DFT results

SrMg2Pt2 (I4/mmm)
functional: r²SCAN
volume: 21.6 A^3/atom

AgPb2SeI3 (P3m1)
functional: PBE0
volume: 38.2 A^3/atom